{"compound": "α-Ga2O3", "space_group": "R-3c", "system": "(0001) surface, 6.8 Å film", "method": "DFT (PBE)", "ionization energy [eV]": 7.07}